Computed values

compound & space group & functional & formation energy [eV per atom] \\
\hline
TiCu3Si3 & Amm2 & r2SCAN & -0.24 \\
Ca₃Ag₄Si₃ & Amm2 & r2SCAN & -0.38 \\
Zn₂Au₂O₃ & P1̄ & r2SCAN & -0.94 \\
Ca₂GaSnN₃ & P2₁/c & r2SCAN & -0.73 \\
Fe₃Co₃Zn₂ & Amm2 & r2SCAN & -0.08 \\
ZrMnAu₂ & P4/nmm & r2SCAN & -0.49 \\
Ca₂Ag₂SiO₅ & Ama2 & r2SCAN & -2.34 \\
Tb₃Cr₃Ge₂Te₂ & P4mm & r2SCAN & -0.77 \\
CoFeSe₃ & C2/m & r2SCAN+rVV10 & -0.33 \\
PtSi₃ & Im3̄ & r2SCAN & -0.14 \\
trimanganese diphosphide (Mn₃P₂) & Cmcm & r2SCAN+rVV10 & -0.48 \\
GaSnTaS₅ & P1 & r2SCAN+rVV10 & -0.83 \\
Nb2SeS2 & P-1 & r2SCAN+rVV10 & -1.11 \\
NaInPo2 & R-3m & r2SCAN & -0.51 \\
Sr₂Y₂O₅ & P1̄ & r2SCAN & -3.38 \\
Cr₂ZnGe & Fm3̄m & r2SCAN & -0.02 \\
Ir₂Si₃Te₃ & R3̄ & r2SCAN+D4 & -0.45 \\
Fr₂AgInBr₆ & Fm3̄m & HSEsol & -1.28 \\
GeTa₂Te₆ & C2/m & r2SCAN+rVV10 & -0.21 \\
FeRuP₃ & C2/m & r2SCAN+rVV10 & -0.40 \\
Ti₉N & C2/m & r2SCAN & -0.40 \\
GeTcO₄ & P2/c & r2SCAN & -1.70 \\
InMo2N3 & P-6m2 & r2SCAN+rVV10 & -0.52 \\
Zr₂Zn₂Sn & P4/m & r2SCAN & -0.35 \\